Computed values

| Crystal | Space group | Method | Remark | Formation energy [eV per atom] | measured |
|---|---|---|---|---|---|
| Li2GeTe3 | Imm2 | PBEsol | - | -0.46 | - |
| Cd3In2GaP3Se3 | Cm | PET-OMAD-S (machine-learned potential) | - | -0.39 | - |
| AlAg3 | P63/mmc | SCAN | doubtful: it includes the strain energy of another functional's geometry | -0.09 | - |
| TaVMo2 | C2/m | PBEsol | - | -0.07 | - |
| Ni3IrHf2 | R-3m | r2SCAN | - | -0.60 | - |
| Li3Te2 | P4mm | SCAN | - | -0.80 | - |
| NbO | P-6m2 | PBEsol | - | -1.57 | NbO (Pm-3m): formation enthalpy = -406 kJ/mol (298 K) |
| Ru2BaP2 | I4/mmm | AM05 | doubtful: it includes the strain energy of another functional's geometry | -0.96 | - |
| BaSc2HfO6 | R3 | OFR2 | - | -3.49 | - |
| ScYGe2O7 | C2 | SevenNet-0+D3(BJ) (machine-learned potential) | - | -2.68 | - |
| Ta2V | P-3m1 | PET-OMat-S (machine-learned potential) | - | 0.06 | - |
| ordered NbSi0.75Ge0.25S | I-42m | rVV10 | - | -0.67 | - |
| Al7N2P5 | R3m | SevenNet-l3i5 (machine-learned potential) | - | -0.61 | - |
| Zn3V2O8 | Cmce | r2SCAN+D3(BJ)-ATM | - | -2.16 | - |
| BiZn2Ba2SbF2 | P4mm | LDA | - | -1.84 | - |
| cubic antiperovskite Sr3GeO | Pm-3m | r2SCAN | - | -1.58 | - |